{"compound": "bare Ru(0001)", "system": "reaction [C2H3O2]* + HfCp2Me2 → Me* + [C2H3O2]Hf(C5H5)2Me* (HfCp2Me2 = bis(cyclopentadienyl)dimethylhafnium) at a full inhibitor layer of acetic acid (bound by AcOH → C2H3O2* + ½ H2; 7.6 per nm²), 1.57 nm² cell, gas at 10 Pa", "method": "transition-state theory on rev-vdW-DF2//r2SCAN+rVV10", "remark": "not checked against measurements; from a constrained structure, not a true saddle; the final products' energy is unknown; with estimated vibrations", "log10(net TOF / s⁻¹) at 150 °C, without competing reactions": -55.6, "log10(net TOF / s⁻¹) at 250 °C, without competing reactions": -45.6, "log10(net TOF / s⁻¹) at 350 °C, without competing reactions": -38.8}